Computed values

We ran r2SCAN+U on Bi1 Fe1 O9 Se3 [P2₁2₁2₁, no. 19] and found that its elastic constant (C11) is 64.2 GPa, its elastic constant (C12) is 41.6 GPa, its elastic constant (C13) is 35.3 GPa, its elastic constant (C22) is 88.7 GPa, its elastic constant (C23) is 20.6 GPa and its elastic constant (C33) is 61.8 GPa.